DFT results

Formula; System; Functional; Remark; Infrared intensity per cell for polarization perpendicular to the surface [km/mol]
amorphous SiO₂ surface with 4.1 OH groups per nm²; band of the O-H stretch of weakly hydrogen-bonded OH bonded to Si (one mode per cell) at the reacting site after the step O-H* + O-Si(nPr)Cl2* → (O)2Si(nPr)Cl* + HCl (earlier: Si(nPr)Cl3 binds at O-H and loses Cl as HCl), 1.5 nm² per periodic cell; r2SCAN+rVV10; "not checked against measurements; one small patch, and a learned potential made the glass; the product may have lower forms"; 68